monoclinic ZrO2 [P21/c], vacancy of O next to a vacancy of Zr, charge -3, spin 1/2, on the O site with 3 Zr at a mean 2.09 Å, about C1 symmetry, nucleus: Zr with 6 O at 2.05 to 2.27 Å, 3.43 Å from the atom with the most spin by HSE06 (remark: hardly checked against measurements for such a metal; the orbital term is left out, and may be large; the isotropic part lacks core polarization) -> ⁹¹Zr dipolar hyperfine term T (A∥ = a_iso + 2T) -12.3 MHz